{"formula": "the reactant complex of the gas-phase protolysis Al(C2H5)(NH2)2 + NH3 → Al(NH2)3 + C2H6", "case": "singlet", "xc": "ωB97X-D3(BJ)", "Al-C distance (bond that the reaction breaks) [Å]": 1.97, "Al-C Mayer bond order (bond that the reaction breaks)": 1.00, "H-N distance (bond that the reaction breaks) [Å]": 1.01, "H-N Mayer bond order (bond that the reaction breaks)": 0.96, "Al-N distance (bond that the reaction forms) [Å]": 2.08, "Al-N Mayer bond order (bond that the reaction forms)": 0.49}
{"formula": "transition state of the gas-phase ligand exchange MoCp2Cl2 + AlH3 → MoHCpCl2 + AlH2Cp", "case": "step 1 of the 2-step singlet mechanism", "xc": "ωB97X-D3(BJ)", "Al-C distance (bond that the reaction forms) [Å]": 2.31, "Al-C Mayer bond order (bond that the reaction forms)": 0.39}